Computed values

With r2SCAN meta-GGA, we obtain for SrSc2Te4 (#62) an enthalpy of formation of -1.61 eV/atom.
Calculations on rock-salt SrO (#225) with r2SCAN meta-GGA yield an enthalpy of formation of -2.98 eV/atom. Measurements on it find a formation enthalpy of -589.1 kJ/mol, or -3.053 eV/atom (298 K).
Calculations on La2Si2O7 (P21/c) with r2SCAN meta-GGA yield an enthalpy of formation of -3.44 eV/atom.
Calculations on Nb2AlC MAX phase (P63/mmc) with r2SCAN meta-GGA yield an enthalpy of formation of -0.60 eV/atom.